compound & system & functional & remark & result \\
\hline
TiN(111), with a full layer of O in the places of the next N, and H on one O in three & pentakis(dimethylamido)tantalum adsorbed, 0.93 nm² cell & transition-state theory on optB88-vdW//r²SCAN+rVV10 & not checked against measurements & Arrhenius E_des for intact molecular desorption at 250 °C 1.22 eV; log10 k_des (k_des in s⁻¹) for desorption of the intact molecule at 150 °C 4.5; log10 k_des (k_des in s⁻¹) for desorption of the intact molecule at 250 °C 7.3; log10 k_des (k_des in s⁻¹) for desorption of the intact molecule at 350 °C 9.2; log10 k_des (k_des in s⁻¹) for desorption of the intact molecule at 450 °C 10.5 \\
aqueous conversion of [Sb(OH)4]⁻ (seesaw, singlet) to [SbO(OH)2]⁻ (trigonal pyramidal, singlet) & water in the balanced reaction taken as liquid & r²SCAN-D4/SMD//B3LYP-D4 with no outer waters & not checked against measurements & standard free energy change ΔG° at 25 °C 15.4 kJ mol⁻¹ \\